Simulation summary

rhombohedral Co1 Mn1 Se2 Zr2 (space group R3m, No. 160), (0001) plane strained biaxially by -3%; MACE-MPA-0 (machine-learned potential); E_strained − E_unstrained 15.13 meV/atom; mean in-plane normal stress in the tension-positive convention -4.433 GPa
Ta3Al3C5 (space group P63/mmc), +1% uniaxial strain along [1-100], other dimensions held; MACE-MPA-0 (machine-learned potential); E_strained − E_unstrained 1.662 meV/atom; tension-positive uniaxial stress 4.682 GPa
trigonal ordered Ti₀.₅Zr₀.₅S₂ (space group P3m1, No. 156), [11-20] axis strained by +1.5%, remaining dimensions unchanged; PBE+D3(BJ); E_strained − E_unstrained 1.749 meV/atom; tension-positive uniaxial stress 2.002 GPa
trigonal As1 In3 P2 (space group P3m1, No. 156), (0001) plane strained biaxially by -1%; SevenNet-0 (machine-learned potential); E_strained − E_unstrained 1.878 meV/atom; mean in-plane normal stress in the tension-positive convention -1.098 GPa
CdZnO2 (space group P3m1), -1% biaxial strain in the (0001) plane; LDA; E_strained − E_unstrained 1.215 meV/atom; mean in-plane normal stress in the tension-positive convention -1.454 GPa
monoclinic Mo1 Re1 S8 Ta2 (space group Cm, No. 8), (100) plane strained biaxially by +1.2%; PBE+D3(BJ); E_strained − E_unstrained 3.741 meV/atom; mean in-plane normal stress in the tension-positive convention 3.024 GPa
alpha-quartz SiO₂ (space group P3₂21, No. 154), (0001) plane strained biaxially by -2%; Vashishta (force field); E_strained − E_unstrained 2.440 meV/atom; mean in-plane normal stress in the tension-positive convention -1.594 GPa
cubic BaTiO₃ (space group Pm-3m, No. 221), applied [001]–[110] shear of +2.4%; rigid-ion Morse (force field); E_strained − E_unstrained 3.009 meV/atom; shear stress 3.133 GPa
orthorhombic Al3 Co2 Cu1 W2 (space group Pmmm, No. 47), (100) plane strained biaxially by -0.75%; EAM (force field) (remark: doubtful: it relaxed to a cell whose proportions differ from the given one's by over 8%); E_strained − E_unstrained 0.543 meV/atom; mean in-plane normal stress in the tension-positive convention -0.805 GPa
trigonal Cd3 Se1 Te2 (space group P3m1, No. 156), ε_[0001] = +1%, uniaxial; PET-MAD-S 1.6 (machine-learned potential); E_strained − E_unstrained 0.462 meV/atom; tension-positive uniaxial stress 0.477 GPa
monoclinic C4 Mo1 Ti2 Zr1 (space group C2/m, No. 12), (001) biaxial strain, ε∥ = -1.5%, ε⊥ = 0; PET-MAD-S 1.6 (machine-learned potential); E_strained − E_unstrained 9.971 meV/atom; mean in-plane normal stress in the tension-positive convention -10.15 GPa
monoclinic Fe1 P2 S6 V1 (space group C2, No. 5), (001) plane strained biaxially by +2%; LDA (remark: doubtful: it includes the strain energy of another functional's geometry); E_strained − E_unstrained 30.72 meV/atom
tridymite-type AlPO₄ (space group P6₃mc, No. 186), (0001) plane strained biaxially by -1.2%; PET-OMAD-S (machine-learned potential); E_strained − E_unstrained 3.205 meV/atom; mean in-plane normal stress in the tension-positive convention -2.403 GPa
rhombohedral Sb (space group R-3m), -2.25% uniaxial strain along [1-100]; LDA; E_strained − E_unstrained 3.175 meV/atom; tension-positive uniaxial stress -1.451 GPa
hexagonal ordered Ge₁.₅Si₁.₅N₄ (space group P-6, No. 174), (0001) plane strained biaxially by +2%; GGA-PBE; E_strained − E_unstrained 12.86 meV/atom; mean in-plane normal stress in the tension-positive convention 8.648 GPa
PdNi3Si4 (space group Pm), -0.5% uniaxial strain along [100]; GFN1-xTB (tight binding) (remark: doubtful: it relaxed to a cell whose proportions differ from the given one's by over 8%); E_strained − E_unstrained 0.195 meV/atom; tension-positive uniaxial stress -0.443 GPa
orthorhombic Au1 I1 Te2 (space group Pmma, No. 51), (001) biaxial strain, ε∥ = +2.4%, ε⊥ = 0; r²SCAN; E_strained − E_unstrained 9.436 meV/atom; mean in-plane normal stress in the tension-positive convention 1.853 GPa
zircon-type ScPO₄, ε_[110] = -1.5%, uniaxial; PET-OMat-S (machine-learned potential); E_strained − E_unstrained 0.812 meV/atom; tension-positive uniaxial stress -1.607 GPa
orthorhombic Co1 Cu6 Ni2 Pt3 (space group Pmm2, No. 25), (100) plane strained biaxially by -2.4%; PET-OMat-S (machine-learned potential); E_strained − E_unstrained 12.62 meV/atom; mean in-plane normal stress in the tension-positive convention -6.390 GPa
Li4CoCuIn2 (space group R3m), -0.75% biaxial strain in the (11-20) plane; MACE-MPA-0 (machine-learned potential); E_strained − E_unstrained 0.605 meV/atom; mean in-plane normal stress in the tension-positive convention -0.845 GPa
trigonal Te (space group P3121), -0.5% biaxial strain in the (10-10) plane; PBE+D3(BJ); E_strained − E_unstrained 0.448 meV/atom; mean in-plane normal stress in the tension-positive convention -0.354 GPa
orthorhombic N2 O3 Zr3 (space group Cmc2₁, No. 36), (001) plane strained biaxially by -1.5%; PET-OMAD-S+D3(BJ) (machine-learned potential); E_strained − E_unstrained 7.408 meV/atom; mean in-plane normal stress in the tension-positive convention -5.684 GPa
Ga2Al3P2As3 (space group R3m), +3% uniaxial strain along [1-100], other dimensions held; MACE-MPA-0+D3(BJ) (machine-learned potential); E_strained − E_unstrained 8.732 meV/atom; tension-positive uniaxial stress 4.218 GPa
antiperovskite Ca3SnO (space group Pm-3m), +4.5% shear strain between [001] and [110]; r²SCAN+rVV10; E_strained − E_unstrained 7.821 meV/atom; shear stress 2.518 GPa
trigonal Ba2 O9 Sn1 Sr1 Zr2 (space group P3m1, No. 156), (0001) biaxial strain, ε∥ = +2%, ε⊥ = 0; MACE-MPA-0 (machine-learned potential); E_strained − E_unstrained 12.00 meV/atom; mean in-plane normal stress in the tension-positive convention 6.147 GPa
cubic SrTiO₃, (001) biaxial strain, ε∥ = +3%, ε⊥ = 0; rigid-ion Morse (force field); E_strained − E_unstrained 23.23 meV/atom; mean in-plane normal stress in the tension-positive convention 9.465 GPa
InGa3Se2S2 (space group P3m1), +1.2% biaxial strain in the (10-10) plane; MACE-MPA-0+D3(BJ) (machine-learned potential); E_strained − E_unstrained 1.589 meV/atom; mean in-plane normal stress in the tension-positive convention 0.832 GPa
Li2TaNbO6 (space group R3), -3% uniaxial strain along [0001], other dimensions held; optB88-vdW; E_strained − E_unstrained 7.626 meV/atom; tension-positive uniaxial stress -7.688 GPa
tetragonal ordered In₀.₄Ga₀.₆As (space group I-4m2, No. 119), ε_[110] = +0.75%, uniaxial; GGA-PBEsol; E_strained − E_unstrained 0.259 meV/atom; tension-positive uniaxial stress 0.460 GPa
tetragonal Al4 Ba1 (space group I4/mmm, No. 139), (001) plane strained biaxially by +4.5%; PET-MAD-S 1.6 (machine-learned potential); E_strained − E_unstrained 25.87 meV/atom; mean in-plane normal stress in the tension-positive convention 3.721 GPa
tetragonal Bi1 Co1 S3 (space group P4mm, No. 99), ε_[001] = +2%, uniaxial; LDA (remark: doubtful); E_strained − E_unstrained 0.636 meV/atom
orthorhombic Co1 Ni2 Si6 (space group Immm, No. 71), (001) plane strained biaxially by -1.5%; GFN1-xTB (tight binding); E_strained − E_unstrained 3.194 meV/atom; mean in-plane normal stress in the tension-positive convention -2.338 GPa